Calculated properties

Compound  Symmetry  Case  Method  Result
CrPd₉Au₂  I4/mmm  ordered, space group I4/mmm, 67% unlike pairs  MACE-MPA-0 (machine-learned potential)  transverse elastic wave velocity in the polycrystal 2.023 km s⁻¹; Debye temperature (elastic) 269.6 K
FeAg₂ZnO₄  P2/m  all spins aligned parallel  PBEsol  D(E) averaged from about 0.4 eV below to about 0.4 eV above E_F 0.381 states/eV per atom; degree of spin polarisation around E_F -79.46 %; highest spin moment of any atom 1.640 Bohr magnetons
Si₃C₂Sn  P3m1  at 8 GPa  HSE06  calculated band-gap energy 0.00 eV
Al₃MoRu₂  P4/mmm  -  SevenNet-0 (machine-learned potential)  G_Hill 43.80 GPa; isotropic Young's modulus in the Voigt–Reuss–Hill (VRH) scheme 121.2 GPa; c11 219.9 GPa; c12 157.3 GPa; c13 159.8 GPa; c33 179.8 GPa